Calculated properties

## ordered GaSe0.5S0.5 (space group P2/m), 2D sheet, number of layers: 1
LDA results
E_vac − E_VBM: 6.14 eV

## ZrS2, (001) film, about 13 Å thick, with O for the outermost S
r2SCAN results
conduction band minimum below the vacuum level: 4.60 eV